Calculated properties

Crystal; Space group; System; Method; Result
BaMgHgSb2; Pnma, #62; temperature: 600, bands: hse06, carriers: holes, doping: 19; AMSET without the carriers' screening of phonons (r2SCAN's bands fitted to HSE06's, with spin-orbit coupling); "mobility of holes at 600 K by AMSET 11 cm²/(V s); mobility of holes at 600 K by AMSET along the second-best axis 8 cm²/(V s); share of polar phonons in the pure crystal's scattering of holes at 600 K 96 %; rate at which polar phonons scatter holes in the pure crystal at 600 K 200.8 per ps; mobility with 10¹⁹ holes per cm³ at 600 K by AMSET 11 cm²/(V s); conductivity with 10¹⁹ holes per cm³ at 600 K by AMSET 18 S/cm"
Cs2GeO3; P6_3, #173; -; DFT-PBEsol; net moment 0.0 μB per atom